Computed values

At the PBE0-D3(BJ)/SMD//B3LYP-D4 level, the wet-etch step in which aqueous H2O2 breaks the Al-O bond of the Al2O3 cluster model Al(OH)2(H2O)-OAl(OH)2(H2O) while keeping its own O-O bond (microsolvated by 3 extra waters, 1 mol/L etchant, metal binds the entering ligand first) (remark: this method missed its lab check; includes the metal's uptake of water; the metal may hold too few waters; forms with a further bridge, which can be much lower, were left out) shows a Gibbs free energy of the product complex relative to the separated reactants at 25 °C of 2.4 kJ mol⁻¹.
According to LC-ωPBE-D3(BJ)/SMD//B3LYP-D4, In-N bond breaking by HF2⁻(aq) in InN modeled as an In(OH)2(H2O)-NHIn(OH)2(H2O) cluster (microsolvated by 3 extra waters, 1 mol/L etchant, metal binds the entering ligand first) (remark: this method missed its lab check; includes the metal's uptake of water; the metal may hold too few waters; forms with a further bridge, which can be much lower, were left out) has a Gibbs free energy of the product complex relative to the separated reactants at 25 °C of -44.7 kJ mol⁻¹.
According to r2SCAN-D4/SMD//B3LYP-D4, Ge–O bond cleavage in GeF3-OSiH3 (a cluster model of SiGe oxide) by aqueous HF2⁻ (1 M etchant, 3 more waters treated explicitly, associative channel) (remark: this method missed its lab check) has a Gibbs free energy of the product complex relative to the separated reactants at 25 °C of -102.5 kJ mol⁻¹.
According to r2SCAN-D4/SMD//B3LYP-D4, the scission by HF(aq) with CH3COOH(aq) of the Si–N bond in the Si(NHSiH3)2F-NHSiH3 cluster model of SiN_x (explicit solvation by 3 extra waters, 1 molar etchant in preassociated form, associative channel) (remark: this method missed its lab check) has a Gibbs free energy of the product complex relative to the separated reactants at 25 °C of -40.5 kJ mol⁻¹.
At the r2SCAN-D4/SMD//B3LYP-D4 level, the aqueous cleavage of the Si-O bond of SiF3-OSi(OH)3 (a cluster model of SiO2) by NH2OH (by its O) (3 further explicit waters, etchant at 1 mol/L, associative path) (remark: this method missed its lab check) shows a Gibbs free energy of the product complex relative to the separated reactants at 25 °C of -18.7 kJ mol⁻¹.
At the LC-ωPBE-D3(BJ)/SMD//B3LYP-D4 level, the aqueous cleavage of the Si-H bond of Si-H on the dimer of a nine-atom cage cut from Si(100) and capped with H (a cluster model of silicon) by F⁻ (1 M etchant, 3 more waters treated explicitly, associative channel) (remark: this method missed its lab check) shows a Gibbs free energy of the product complex relative to the separated reactants at 25 °C of 9.8 kJ mol⁻¹.
At the r2SCAN-D4/SMD//B3LYP-D4 level, Si–Si bond rupture in aqueous medium with HF2⁻ as the etching species (silicon represented by the cluster SiH2(SiH3)–SiH3) (1 M etchant, 3 more waters treated explicitly, associative channel) (remark: this method missed its lab check) shows a Gibbs free energy of the product complex relative to the separated reactants at 25 °C of -47.9 kJ mol⁻¹.
According to PBE0-D3(BJ)/SMD//B3LYP-D4, the aqueous cleavage of the Si-O bond of Si(OH)3-OSn(OH)3 (a cluster model of a silicate of Sn) by acid hydrolysis with H3O⁺ (3 further explicit waters, etchant at 1 mol/L, associative path) (remark: this method missed its lab check; includes the metal's uptake of water; the metal may hold too few waters; forms with a further bridge, which can be much lower, were left out) has a Gibbs free energy of the product complex relative to the separated reactants at 25 °C of -15.8 kJ mol⁻¹.
According to r2SCAN-D4/SMD//B3LYP-D4, the wet-etch step in which aqueous OH⁻ breaks the SiH-Si dimer backbond of the H-capped Si9 cage cut from Si(100) (1 M etchant, 3 more waters treated explicitly, associative channel) (remark: this method missed its lab check) has a Gibbs free energy of the product complex relative to the separated reactants at 25 °C of -61.2 kJ mol⁻¹.
According to r2SCAN-D4/SMD//B3LYP-D4, acid hydrolysis of the Si–O bond in the SiO2 cluster model Si(OH)3-OSi(OH)3 by aqueous H3O⁺ (1 M etchant, 4 more waters treated explicitly, associative channel) (remark: this method missed its lab check; probably too high, as the hydronium must stay beside the bond) has a Gibbs free energy of the product complex relative to the separated reactants at 25 °C of 27.2 kJ mol⁻¹.
At the ωB97M-V/SMD//B3LYP-D4 level, the aqueous cleavage of the Si-O bond of Si(OSi(OH)3)(OH)2-OSi(OH)3 (a cluster model of SiO2) by HF with H3O⁺ (explicit solvation by 3 extra waters, 1 molar etchant in preassociated form, associative channel) (remark: this method missed its lab check) shows a Gibbs free energy of the product complex relative to the separated reactants at 25 °C of 3.8 kJ mol⁻¹.
At the r2SCAN-D4/SMD//B3LYP-D4 level, Si–Si bond rupture in aqueous medium with OH⁻ as the etching species (silicon represented by the cluster Si(SiH3)(OH)2–SiH3) (1 M etchant, 3 more waters treated explicitly, associative channel) (remark: this method missed its lab check) shows a Gibbs free energy of the product complex relative to the separated reactants at 25 °C of -120.5 kJ mol⁻¹.
At the LC-ωPBE-D3(BJ)/SMD//B3LYP-D4 level, Ge-Si bond breaking by OH⁻(aq) in SiGe modeled as a Ge(SiH3)(OH)2-SiH3 cluster (1 M etchant, 3 more waters treated explicitly, associative channel) (remark: this method missed its lab check) shows a Gibbs free energy of the product complex relative to the separated reactants at 25 °C of -15.2 kJ mol⁻¹.
According to ωB97M-V/C-PCM//B3LYP-D4, the aqueous cleavage of the Si-N bond of Si(NH2)2F-NHSiH3 (a cluster model of silicon nitride) by OH⁻ (3 further explicit waters, etchant at 1 mol/L, associative path) (remark: this method missed its lab check) has a Gibbs free energy of the product complex relative to the separated reactants at 25 °C of -24.4 kJ mol⁻¹.
At the LC-ωPBE-D3(BJ)/SMD//B3LYP-D4 level, the combined attack of HF and H3O⁺ on a SiF3-OSi(OH)2F cluster representing SiO2 with Si–O bond rupture in aqueous medium (explicit solvation by 3 extra waters, 1 molar etchant in preassociated form, associative channel) (remark: this method missed its lab check) shows a Gibbs free energy of the product complex relative to the separated reactants at 25 °C of 36.4 kJ mol⁻¹.
At the PBE0-D3(BJ)/SMD//B3LYP-D4 level, Si–Si bond rupture in aqueous medium with HF2⁻ as the etching species (silicon represented by the cluster SiH2(OH)–Si(SiH3)3) (1 M etchant, 3 more waters treated explicitly, associative channel) (remark: this method missed its lab check) shows a Gibbs free energy of the product complex relative to the separated reactants at 25 °C of -66.0 kJ mol⁻¹.
According to PBE0-D3(BJ)/SMD//B3LYP-D4, the aqueous cleavage of the Ge-Cl bond of Ge(OH)3-Cl by H3PO4 (3 further explicit waters, etchant at 1 mol/L, associative path) (remark: this method missed its lab check) has a Gibbs free energy of the product complex relative to the separated reactants at 25 °C of 7.0 kJ mol⁻¹.
According to PBE0-D3(BJ)/SMD//B3LYP-D4, the aqueous cleavage of the Si-O bond of Si(OSiH3)2F-OSiH3 (a cluster model of SiO2) by HF2⁻ (3 further explicit waters, etchant at 1 mol/L, associative path) (remark: this method missed its lab check) has a Gibbs free energy of the product complex relative to the separated reactants at 25 °C of 13.7 kJ mol⁻¹.
At the ωB97M-V/C-PCM//B3LYP-D4 level, the reaction of Si(NHSiH3)2F-NHSiH3 (SiN cluster model) with liquid water to break the Si-N bond (+3 explicit H2O, pure H2O, associative) (remark: this method missed its lab check) shows a Gibbs free energy of the product complex relative to the separated reactants at 25 °C of -21.8 kJ mol⁻¹.
According to ωB97M-V/C-PCM//B3LYP-D4, the aqueous cleavage of the Si-N bond of Si(NH2)2F-NHSiH3 (a cluster model of silicon nitride) by acid hydrolysis with H3O⁺ (4 further explicit waters, etchant at 1 mol/L, associative path) (remark: this method missed its lab check) has a Gibbs free energy of the product complex relative to the separated reactants at 25 °C of -103.7 kJ mol⁻¹.
According to ωB97M-V/C-PCM//B3LYP-D4, the aqueous cleavage of the Si-Si bond of Si(SiH3)(PH2)(OH)-SiH3 (a cluster model of silicon with phosphorus) by OH⁻ (1 M etchant, 3 more waters treated explicitly, associative channel) (remark: this method missed its lab check) has a Gibbs free energy of the product complex relative to the separated reactants at 25 °C of -108.3 kJ mol⁻¹.
At the r2SCAN-D4/SMD//B3LYP-D4 level, Si–O cleavage by H3PO4 at Si(OH)2-O in the Si(OH)2O(SiH2O)2 ring (strained-SiO2 cluster model, aqueous) (1 M etchant, 3 more waters treated explicitly, associative channel) (remark: this method missed its lab check) shows a Gibbs free energy of the product complex relative to the separated reactants at 25 °C of 0.9 kJ mol⁻¹.
According to PBE0-D3(BJ)/SMD//B3LYP-D4, In-O bond breaking by H2PO4⁻(aq) in In2O3 modeled as an In(OH)2(H2O)-OIn(OH)2(H2O) cluster (microsolvated by 3 extra waters, 1 mol/L etchant, metal binds the entering ligand first) (remark: this method missed its lab check; includes the metal's uptake of water; the metal may hold too few waters; forms with a further bridge, which can be much lower, were left out) has a Gibbs free energy of the product complex relative to the separated reactants at 25 °C of -51.4 kJ mol⁻¹.
At the r2SCAN-D4/SMD//B3LYP-D4 level, the aqueous cleavage of the In-O bond of In(OH)2(H2O)-OZn(OH)(H2O)2 (a cluster model of an oxide of In, Ga, Zn or Sn, such as IGZO or ITO) by oxalic acid (3 further explicit waters, etchant at 1 mol/L, a path on which the metal first binds the new group) (remark: this method missed its lab check; includes the metal's uptake of water; the metal may hold too few waters; forms with a further bridge, which can be much lower, were left out) shows a Gibbs free energy of the product complex relative to the separated reactants at 25 °C of -77.3 kJ mol⁻¹.